Computed values

In the lab, Cd0.4Zn0.6Te (alloy, zinc blende, F-43m) shows an optical gap of 1.7 eV (film, direct; thermally evaporated, annealed at 400 C in Ar, UV-VIS-NIR spectroscopy). Cd2Zn3Te5 (cadmium zinc telluride) (#119) (+2.4% shear strain between [100] and [001]) was studied in HSE06, where its calculated direct gap Eg,dir equals 1.757 eV, its strain energy Es equals 1.471 meV atom⁻¹ and its shear stress equals 0.625 GPa.
BaAuP (barium gold phosphide) (#109) was studied in HISS+SOC, where its calculated direct gap Eg,dir equals 0.183 eV.
Within LMBJ, Li3PSe4 (#31) (at 6 GPa) is found to have a calculated direct gap Eg,dir of 2.710 eV.
Within GW (G0W0@r2SCAN), YGaO2Se (P4mm) is found to have a calculated direct gap Eg,dir of 2.940 eV.
Ga2Al2P3Sb (#160) was studied in HSE06, where its calculated direct gap Eg,dir equals 0.600 eV.
K2Mg2AsSb (#99) was studied in PBEsol, where its calculated direct gap Eg,dir equals 1.105 eV.
Within HSE06, ScAlN2 (scandium aluminum nitride) (#166) (+4.5% shear strain between [1-100] and [11-20]) is found to have a calculated direct gap Eg,dir of 3.804 eV.
Ag3HfF7 (Cm) was studied in LC-ωPBE, where its calculated direct gap Eg,dir equals 9.662 eV.